Simulation summary

W7Mo24Pt (Fm-3m); r2SCAN meta-GGA; modulus of elasticity in shear 130 GPa; E-modulus 337 GPa
bismuth gold oxide BiAuO2 (C2/c), (010) surface plane; r2SCAN meta-GGA; surface energy γ 0.1 J/m2